As4 Fe2 Ge1 K2 (space group P42/mcm); r2SCAN meta-GGA; net moment: 0.00 μB/atom